compound	symmetry	system	theory	result	measured
Fe4Ni5	C2/m	-	DFT (r2SCAN)	enthalpy of formation -0.1 eV/atom	-
LiBiO3 (lithium bismuthate)	Pnna	-	DD-r²SCANH with spin-orbit coupling	offset of the lowest direct gap above the band gap computed with DD-r²SCANH 0.00 eV	-
Mn12Al14Pb3	P4/mmm	-	DFT (r2SCAN)	enthalpy of formation -0.2 eV/atom	-
NaLiMgSnSe4	P2_1	-	r²SCAN+rVV10	calculated bandgap energy 2.3 eV	-
CaAl2Te4	I422	-	G0W0 with spin-orbit coupling	calculated bandgap energy 2.4 eV	-
GdI3	R-3	-	r²SCAN+rVV10	enthalpy of formation -1.6 eV/atom	formation enthalpy = -594 kJ/mol (298 K)
Ba7Sr6Cd(O2)14	P-1	-	DFT (r2SCAN)	B_0 75 GPa	-
Ti3Ta18Nb3Hg5Cd	Cmm2	-	DFT (r2SCAN)	energy relative to competing phases 57 meV per atom; electronic density of states at the Fermi level N(E_F) 0.99 per eV per atom	-
Ba3Sr2BiCuTi5O18	P3m1	-	DFT (r2SCAN)	maximum local moment m_max 1.02 μ_B; magnetization 0.00 T; FM stabilisation energy against the most favourable competing order -5.4 meV per magnetic atom	-
IrP3O9	P-6c2	-	hybrid DFT (HSE06)	calculated minimum vertical gap between the valence and conduction bands 4.21 eV; calculated energy gap including spin-orbit interaction 3.99 eV	-
KSnP	R3m	-	HSE06+D3	enthalpy of formation -0.4 eV/atom	-
HfZrO4	P-1	-	DFT (r2SCAN)	electronic contribution to the dielectric constant 4.70; lowest optical phonon frequency ω_opt(Γ) 112 1/cm; maximum phonon frequency ω_max at Γ (with NAC) 806 1/cm	-
MgBe31C16	I-43m	-	r²SCAN+rVV10	net magnetization 0.0 μB per atom	-
LuCuS2	Pnma	-	hybrid DFT (HSE06)	calculated bandgap energy 2.8 eV	-
Ca2La3Ge3	P63/mcm	(0001) surface	DFT (r2SCAN)	electron work function 2.3 eV	-
SnMoO4	P2_13	-	DFT (r2SCAN)	surface energy weighted by Wulff facet area fractions 0.25 J m-2; flatness of the Wulff construction 1; crystal elongation from the Wulff construction 1; sphericity of the Wulff shape 0.95; nanoparticle formation energy (size 5 nm) -1.859 eV/atom	-
Ni2PtAl2Si	P-3m1	-	DFT (r2SCAN)	density ρ 8.75 g cm⁻³; energy relative to competing phases 150 meV per atom; cohesive energy per atom 5.10 eV/atom; electronic density of states at the Fermi level N(E_F) 0.29 per eV per atom	-
Li4CaAl2	I4/mmm	-	DFT (r2SCAN)	enthalpy of formation -0.1 eV/atom	-
Zn(OH)F (zinc hydroxyfluoride)	Pnma	-	derived from HSE06, and from the study of self-trapping (r²SCAN, with the carrier's self-interaction removed), with any spin-orbit correction	calculated energy gap, corrected for any spin-orbit coupling, minus the depth of the self-trapped hole (STH) state measured from the VBM 3.11 eV	-
Sr4PtBO3N	P4/nmm	-	DFT-LDA	net magnetization 0.0 μB per atom	-
YZnAsS	R3m	(10-14) surface	r²SCAN+rVV10	E_surf 0.9 J m-2	-
Cs2Pd6B3	P-3	-	DFT (r2SCAN)	density ρ 4.78 g cm⁻³; energy relative to competing phases 164 meV per atom; cohesive energy per atom 4.11 eV/atom; electronic density of states at the Fermi level N(E_F) 0.34 per eV per atom	-
YBi3O6	C2	-	DFT (r2SCAN)	density ρ 7.94 g cm⁻³; cohesive energy per atom 4.69 eV/atom	-
Sc7Ti22TaW3N33	P1	-	DFT (r2SCAN)	net magnetization 0.0 μB per atom	-